r2SCAN+D3(BJ) run on Ta₂Ru(110) slab [P4/mmm], 6.7-Å-thick slab finished: surface energy = 3.1 J/m2
PBEsol run on ZrMoGe [Pnma], (001) surface, 4.1 Å film finished: surface energy = 2.4 J/m2
r2SCAN+SOC run on Mg₅La₄Y(110) slab [P4/mmm], 11.0-Å-thick slab (remark: doubtful: it includes the strain energy of another functional's geometry) finished: surface energy = 0.9 J/m2
r²SCAN run on hexalithium uranate(101̄1) slab [R3̄m], 5.2-Å-thick slab finished: surface energy = 0.5 J/m2
LDA run on Li₂CaAg₂P₂(101̄1) slab [R3̄m], 10.9-Å-thick slab (remark: doubtful: it includes the strain energy of another functional's geometry) finished: surface energy = 1.2 J/m2
optPBE-vdW run on ordered InP₀.₂As₀.₂Sb₀.₆(010) slab [Imm2], 6.7-Å-thick slab (remark: doubtful: it includes the strain energy of another functional's geometry) finished: surface energy = 0.5 J/m2
PBEsol run on MgYbGa₄(112̄0) slab [P6̄m2], 4.4-Å-thick slab (remark: doubtful: the cells may differ in a second way, such as a distortion that only some of them made, so their differences needn't come from the stated change) finished: surface energy = 1.0 J/m2
HSE06 run on ordered Hf₀.₂Ti₀.₈C(100) slab [I4/m], 10.3-Å-thick slab (remark: doubtful: it includes the strain energy of another functional's geometry) finished: surface energy = 2.6 J/m2
r²SCAN run on TaNbNi(010) slab [Fddd], 6.3-Å-thick slab finished: surface energy = 2.7 J/m2
r2SCAN+SOC run on TaAlB [Cmcm], (001) surface, 7.7 Å film (remark: doubtful: it includes the strain energy of another functional's geometry) finished: surface energy = 2.6 J/m2
mBEEF run on TaIr [Pmma], (100) surface, 13.7 Å film (remark: doubtful: it includes the strain energy of another functional's geometry) finished: surface energy = 2.4 J/m2
r²SCAN run on Ti₂RuNiGe₂(110) slab [Pmn2₁], 9.7-Å-thick slab finished: surface energy = 2.0 J/m2
r²SCAN run on CrMnRuSb [F-43m], (110) surface, 8.6 Å film (remark: doubtful: it includes the strain energy of another functional's geometry) finished: surface energy = 0.9 J/m2
PBEsol run on Ca3Pd2Au7 [C2/m], (100) surface, 13.5 Å film finished: surface energy = 1.1 J/m2
PBEsol run on Pt8Ni [I4/mmm], (100) surface, 8.2 Å film finished: surface energy = 2.4 J/m2
PET-OMAD-S (machine-learned potential) run on ordered Hf₀.₅Zr₀.₅Ag(110) slab [P4mm], 7.3-Å-thick slab finished: surface energy = 1.7 J/m2